Simulation summary

crystal & symmetry & case & functional & remark & formation energy E_f [eV] \\
\hline
monoclinic BaMg₄In₈ & #12 & neutral missing In atom (v(In)) (site 1 of 4), vs. pure elements, 26 atoms/cell & HSE06 & doubtful: it includes the strain energy of another functional's geometry & 0.86 \\
AuCuNi3Sn2 & P1 & neutral Cu vacancy, 35-atom cell, from the pure elements & PBEsol & - & 0.94 \\
rhombohedral Ti₇TaC₄ & #160 & neutral N at an interstitial site (Nᵢ), vs. pure elements, 24 atoms/cell & PBEsol & - & -4.26 \\
tetragonal Mg₃Ga₂Si₃N₈ & #81 & neutral missing Mg atom (v(Mg)) (site 2 of 2), vs. pure elements, 32 atoms/cell & r2SCAN & - & 6.29 \\
cubic NbIr₇ & #225 & neutral missing Ir atom (v(Ir)) (next to 12 Ir), in the iridium-rich limit, using a cell of 32 atoms & PET-OMAD-S (machine-learned potential) & - & 1.88 \\
GeSi5 & P-6m2 & neutral Si vacancy (site 5 of 5), 48-atom cell, Si-rich & WC & doubtful: it includes the strain energy of another functional's geometry & 2.64 \\
monoclinic Ge₇Si₉ & #8 & neutral missing Si atom (v(Si)) (site 4 of 9), in the germanium-rich limit, using a cell of 48 atoms & PBEsol & doubtful: it relaxed to a cell whose proportions differ from the given one's by over 8% & 3.19 \\
tetragonal Mg₃Au₁₂In & #123 & neutral missing Mg atom (v(Mg)) (site 2 of 2), vs. pure elements, 32 atoms/cell & PBEsol & - & 1.97 \\
tetragonal Pd₅HgSe & #123 & neutral Pd self-interstitial (Pdᵢ), vs. pure elements, 28 atoms/cell & r2SCAN & - & 1.34 \\
CuS2 & R-3m & neutral S-on-Cu antisite, 24-atom cell, Cu-rich & HSE06 & doubtful: it includes the strain energy of another functional's geometry & 2.96 \\
La3TiPd12 & P4/mmm & neutral La vacancy (site 2 of 2), 32-atom cell, from the pure elements & vdW-DF2 & doubtful: it includes the strain energy of another functional's geometry & 2.68 \\
orthorhombic Sr₅InGe₂ & #69 & neutral missing In atom (v(In)), vs. pure elements, 32 atoms/cell & HSE06 & doubtful: it includes the strain energy of another functional's geometry & 0.99 \\
orthorhombic Si₇GeSn₆ & #44 & neutral missing Sn atom (v(Sn)) (site 2 of 6), vs. pure elements, 28 atoms/cell & PBEsol & doubtful: a reported test of magnetic order or of stability may not show what is said of it & 1.73 \\
monoclinic CaMg₈Cu₄ & #12 & neutral missing Mg atom (v(Mg)) (12-fold site), vs. pure elements, 26 atoms/cell & PET-OMat-S (machine-learned potential) & - & 0.87 \\
Pd5In & R32 & neutral B interstitial, 24-atom cell, Pd-rich & r²SCAN+SOC & doubtful: it includes the strain energy of another functional's geometry & -0.06 \\
tetragonal RbNaMg₂P₂ & #99 & neutral missing Rb atom (v(Rb)), vs. pure elements, 24 atoms/cell & PBEsol & - & 2.20 \\
cubic TaIr₇ & #225 & neutral C at an interstitial site (Cᵢ), in the tantalum-rich limit, using a cell of 32 atoms & r2SCAN & doubtful & 2.09 \\
rhombohedral Ti₄NbCN₄ & #160 & neutral missing Nb atom (v(Nb)), vs. pure elements, 40 atoms/cell & PET-OMat-S (machine-learned potential) & - & 1.16 \\
orthorhombic BiSF & #62 & neutral missing F atom (v(F)), vs. pure elements, 24 atoms/cell & SevenNet-l3i5+D3(BJ) (machine-learned potential) & - & 3.77 \\
trigonal Hf₄ZrTiN₆ & #143 & neutral Zr on the Hf site (Zr(Hf)) (site 2 of 2), vs. pure elements, 36 atoms/cell & PBEsol & - & -0.04 \\
tetragonal MgLaSn & #129 & neutral C at an interstitial site (Cᵢ), vs. pure elements, 24 atoms/cell & optB88-vdW & doubtful: it includes the strain energy of another functional's geometry & 0.94 \\
tetragonal NiAu₄Zn₃ & #123 & neutral missing Au atom (v(Au)) (next to 6 Au and 8 Zn), vs. pure elements, 32 atoms/cell & PBEsol & - & 0.69 \\
NbW2Mo8 & C2/m & neutral W vacancy, 33-atom cell, from the pure elements & HSE06 & doubtful: it includes the strain energy of another functional's geometry & 4.29 \\
orthorhombic Ga₃AlP₃Sb & #25 & neutral P on the Sb site (P(Sb)), vs. pure elements, 32 atoms/cell & PET-OMat-S+D3(BJ) (machine-learned potential) & - & -0.85 \\
trigonal Ru₂Ni₅Ge₂Si₂ & #156 & neutral missing Ni atom (v(Ni)) (next to 3 Ge, 5 Ni, 3 Ru and 3 Si), vs. pure elements, 33 atoms/cell & PBEsol & - & 1.26 \\
tetragonal Pt₉InSn₂ & #123 & neutral Pt on the Sn site (Pt(Sn)), vs. pure elements, 24 atoms/cell & SCAN+rVV10 & doubtful: it includes the strain energy of another functional's geometry & 2.39 \\
tetragonal LaScGa₆ & #123 & neutral N at an interstitial site (Nᵢ), vs. pure elements, 32 atoms/cell & PBEsol & - & 0.19 \\
LiSr3Ru2O9 & P-3 & neutral H interstitial, 45-atom cell, from the pure elements & r²SCAN+SOC & doubtful: it includes the strain energy of another functional's geometry & -0.75 \\
rhombohedral BaCa & #166 & neutral Ba on the Ca site (Ba(Ca)), in the calcium-rich limit, using a cell of 32 atoms & PET-OMat-S (machine-learned potential) & - & -0.18 \\
Ga5Al3P5As3 & P1 & neutral Al-on-Ga antisite (site 4 of 5), 32-atom cell, from the pure elements & SevenNet-l3i5 (machine-learned potential) & - & -0.04 \\
triclinic WMo₃Se₃Te₅ & #1 & neutral Mo on the Te site (Mo(Te)) (site 2 of 5), vs. pure elements, 24 atoms/cell & rVV10 & doubtful: it relaxed to a cell whose proportions differ from the given one's by over 8% & 4.05 \\
trigonal Cd₈S₃Se₅ & #156 & neutral missing Se atom (v(Se)) (site 1 of 5), vs. pure elements, 48 atoms/cell & r2SCAN & - & 3.09 \\